{"compound": "L12 NbRh3(111) on a thortveitite-type In2Si2O7(110) substrate", "method": "r2SCAN+rVV10", "shortest distance across [Å]": 1.99, "interface dipole [eV]": 0.102}
{"compound": "orthorhombic TiGe2(111) on a cubic TaN(100) substrate, lattice match 2", "method": "r2SCAN+rVV10", "work of separation [J/m²]": 1.75, "shortest distance across [Å]": 2.59, "contact potential [eV]": 1.42}
{"compound": "In0.5Al0.3125Ga0.1875Sb/GaSb heterojunction on a (001) GaSb substrate", "method": "HSE06+SOC", "electron barrier from the first layer into the second [eV]": -0.164, "hole barrier from the first layer into the second [eV]": -0.000855, "theoretical first layer's gap [eV]": 0.754, "theoretical second layer's gap [eV]": 0.589}
{"compound": "Fm-3m Al(111) on R-3m Ge4As2Te7(0001)", "method": "r2SCAN+rVV10", "remark": "this method failed a lab check: work of separation", "work of separation [J/m²]": 0.612}
{"compound": "bilayer with MoxW1−xS2 (x = 0.5) on top of MoTeSe", "method": "r2SCAN+rVV10 with HSE06 band edges", "electron barrier from the lower sheet into the upper [eV]": 0.160}
{"compound": "Fm-3m Au(111) on P212121 As2O5(101)", "method": "r2SCAN+rVV10", "shortest distance across [Å]": 2.18, "interface dipole [eV]": -1.08}
{"compound": "orthorhombic Ag2SeO4(001) on a tetragonal Ba2ZrO4(001) substrate", "method": "r2SCAN+rVV10", "work of separation [J/m²]": 0.659, "shortest distance across [Å]": 2.11, "interface dipole [eV]": 1.69}
{"compound": "bilayer with HfS2 on top of ZrSeS", "method": "HSE06 with r2SCAN's spin-orbit shift", "theoretical lower sheet's gap [eV]": 1.38, "theoretical upper sheet's gap [eV]": 2.01}
{"compound": "Cr(110) bonded to B2O3(01−11) (trigonal boria structure)", "method": "r2SCAN+rVV10", "spacing [Å]": 1.71}
{"compound": "face-centered cubic Au(100) on a trigonal SrZn2P2(0001) substrate", "method": "r2SCAN+rVV10", "remark": "this method failed a lab check: work of separation", "work of separation [J/m²]": 1.50}
{"compound": "Pd2Si on InAlAs2(001)", "method": "r2SCAN with HSE06 band edges", "remark": "this method failed a lab check: a barrier's change between two contacts on one III–V crystal; this method failed a lab check: a barrier's change between two nitrides or other such compounds on Si or Ge", "electron barrier [eV]": 0.627, "hole barrier [eV]": 0.733}
{"compound": "Cmcm ZrSi2(021) on P21/c Ba2Bi2O5(10-1)", "method": "r2SCAN+rVV10", "remark": "this method failed a lab check: work of separation", "work of separation [J/m²]": 1.14}